## thermal atomic layer deposition of rhodium on Rh(211) from Rh(hfac)(CO)₂ followed by O₃ and then H₂, doses: 10 Pa for 2 s then 100 Pa for 10 s then 100 Pa for 10 s, with 5 s purges, hfac: hexafluoroacetylacetonate
a mean-field microkinetic model on RPBE//rev-vdW-DF2 (worse than guessing on published processes) results
remark: this model missed its lab check; every site acts as a step edge in the model; the precursor already loosens a ligand as it lands; the model has no sink for the precursor's carbon, so any that stays limits growth; saturation is unsure, as dense layers rebuild the surface; self-limited growth
net Rh growth per cycle (300 °C): 2.5 atoms/nm²